Q: What does r2SCAN+rVV10 give for Y4Te2SeS4 (space group C2/m)?
A: The C46 is 9.8 GPa.

Q: What does r²SCAN give for PdRhF6 (space group P21/c)?
A: The C11 is 75.4 GPa, the C12 is 51.5 GPa, the C13 is 10.9 GPa, the C22 is 95.6 GPa, the C23 is 10.2 GPa and the C33 is 150 GPa.